Simulation summary

Calculations on a tetragonal Ga2NiSe4(101) slab (I-42m, tetragonal) (14.8 Å thick) with PET-OMat-S (machine-learned potential) yield a surface energy σ of 0.40 J/m^2.
With GGA-PBE, we obtain for a neutral O vacancy (2-fold site) in β-Mn2V2O7 (C2/m) (33-atom cell) a total spin magnetic moment of the cell of 32 μB and a largest on-site spin moment of 3.765 μB.
With rev-vdW-DF2, we obtain for a sheet of WSeTe (P63mc) (3 layers) an average nearest-neighbor distance ⟨dNN⟩ of 2.616 Å, a distance between the outermost atomic planes of 17.12 Å and a mean spacing of neighbouring layers of 6.805 Å.
Calculations on a hexagonal ordered Ta0.5Nb0.5C(11-20) slab (P-6m2, hexagonal) (6.1 Å thick) with PW91 yield a work function Φ of 3.82 eV.
Calculations on monoclinic ordered Mg1.5Hg0.5GeSe4 (C2, monoclinic) with GGA-PBE yield an average volume per atom of 27.3 Å³ per atom.
Calculations on a W_{Ta} center in orthorhombic Nb2TaN3 (Amm2, orthorhombic) (20% W doping) with GGA-PBEsol yield an electronic density of states near the Fermi level (within about 0.4 eV) of 0.091 states/eV per atom.
Calculations on a C49 titanium disilicide(001) slab (Cmcm, orthorhombic) (7.1 Å thick) with PW91 (remark: doubtful: it includes the strain energy of another functional's geometry) yield a surface energy σ of 1.56 J/m^2.
Calculations on a B2 RhMn(110) slab (16.9 Å thick) with GGA-PBEsol yield an average nearest-neighbor distance ⟨dNN⟩ of 2.555 Å, a film thickness measured between the outermost atomic centers of 14.91 Å and a shortest nearest-neighbor distance of 2.476 Å.
With GGA-PBE, we obtain for a rhombohedral LiGeSi(11-20) slab (R3m, rhombohedral) (11.6 Å thick) an average nearest-neighbor distance ⟨dNN⟩ of 2.484 Å, a film thickness measured between the outermost atomic centers of 9.725 Å and a shortest nearest-neighbor distance of 2.382 Å.
With GGA-PBE, we obtain for trigonal Ge3C (P3m1, trigonal) (remark: doubtful: it includes the strain energy of another functional's geometry) a formation energy of 0.57 eV per atom.
Calculations on a hexagonal SnAuLi(11-20) slab (P6_3/mmc, hexagonal) (7.1 Å thick) with SevenNet-l3i5 (machine-learned potential) yield a surface energy σ of 0.46 J/m^2.
With GGA-PBEsol, we obtain for a neutral Re vacancy in Re3As2S3 (P-62m) (24-atom cell) a mean outward relaxation of the nearest neighbours around the defect of 0.016 Å and a largest atomic shift in the host crystal of 0.106 Å.